Simulation summary

With PBE0-D3(BJ)/SMD//B3LYP-D4 with 12 explicit outer waters, we obtain for the ligand substitution [Fe(H2O)6]³⁺ + C2H3O3⁻ → [Fe(C2H3O3)(H2O)4]²⁺ + 2 H2O in water (ligand, in any protonation state: glycolate) (remark: the same calculation in ωB97M-V/SMD missed its lab check; the method's mean absolute error on like measurements is 2.2 log units) a log₁₀ K_bind (25 °C) of 6.0. Calculations on an O atom (neighbours In at 2.11 Å (which has 6 O), In at 2.12 Å (4 O), Zn at 2.13 Å (4 O), In at 2.28 Å (3 O); 3.35 Å from the defect) at an O vacancy (charge 0; the missing O was bonded to 3 In; nearest metals In at 1.3 Å, In at 1.9 Å, In at 2.5 Å, In at 3.6 Å and In at 3.6 Å) in amorphous multicomponent oxide with In, Ga and Zn cations in a mole ratio of 10:1:1 (spectrum broadened by 1 eV, photon energies calibrated using the experimental ZnO peak) with r2SCAN with half a core hole (remark: such values missed their lab check; a learned potential made the glass; includes a lasting rearrangement of the glass) yield an oxygen K-edge XAS onset (0.25 Mb cross-section threshold) of 531.30 eV, an intensity-weighted mean energy of the O K-edge absorption (528–548 eV) of 538.13 eV, an O K-edge XANES peak energy (peak 1 of 3) of 533.4 eV, an energy position of oxygen K-edge XANES peak 2 of 3 of 538.1 eV and an O K-edge photoabsorption peak location (no. 3 of 3) of 547.0 eV.